{"formula": "LiYS2 (lithium yttrium sulfide)", "sg": "P-3m1, #164", "xc": "DFT (PBEsol)", "hole effective mass (harmonic mean over directions) [m₀]": 0.531, "G_Hill [GPa]": 28.35, "Young's modulus (Voigt–Reuss–Hill average) [GPa]": 71.02, "C11 [GPa]": 119.1, "C12 [GPa]": 34.72}
{"formula": "InAl2GaAsBi3", "sg": "Pm, #6", "case": "at 2 gigapascals", "xc": "DFT (PBEsol)", "volume [A^3/atom]": 30}